r2SCAN run on IrGa4Al in I4/mcm finished: cell length a = 6.436 Å, length of lattice vector c = 9.609 Å, ρ_calc = 8.311 g/cm3, mean nearest-neighbour distance = 2.577 Å, shortest Ir–neighbor distance in the first coordination shell = 2.402 Å, longest Ir bond length in the first coordination shell = 2.664 Å
CHGNet 0.3.0 (machine-learned potential) run on Ba3Cu2O5 in Immm finished: wavenumber of the lowest-lying optical phonon at the Brillouin zone centre (negative if imaginary) = 40.53 cm⁻¹
LDA run on krypton in Fm-3m, +2% biaxial strain in the (111) plane finished: effective mass of electrons = 0.52 m₀ [measured: unstrained Kr (solid, Fm-3m): electron mass = 0.5 m_e (from Wannier series of methyl iodide impurity, impurity absorption spectra)]
PBEsol+SOC run on PdCoCu4 in Pmmm finished: net spin moment = 0.25 Bohr magnetons per atom
PBEsol run on iron monostannide in C2/m, spins ferromagnetic finished: cell length a = 12.80 Å, unit-cell parameter b = 4.145 Å, length of lattice vector c = 5.151 Å, ρ_calc = 8.745 g/cm3, mean nearest-neighbour distance = 2.552 Å, β (conventional cell) = 103.9 °
HSE06 run on MnPtCu2 in P4/mmm, at 2.5 GPa finished: calculated band gap Eg = 0.00 eV
PET-OMAD-S (machine-learned potential) run on MoSe2 in P-3m1 finished: V/N = 19.7 Å^3/atom
non-SCC DFTB (tight binding) run on coesite (SiO2) in C2/c, +1.6% biaxial strain in the (010) plane, other dimensions held finished: strain energy = 5.355 meV per atom, mean in-plane stress (negative in compression) = 4.846 GPa
r2SCAN run on Sc2SnS4 in Cmcm finished: calculated lowest direct bandgap = 1.279 eV
PET-MAD-S 1.6+D3(BJ) (machine-learned potential) run on KNaBeGeCl6 in R3 finished: V/N = 27.1 Å^3/atom
r2SCAN run on In6AlP3As4 in R3m finished: near-Fermi-level density of states (DOS, window half-width ≈ 0.4 eV) = 0.406 states/eV per atom
r2SCAN+SOC run on HfZrN2 in P-6m2 finished: calculated band gap Eg = 0.00 eV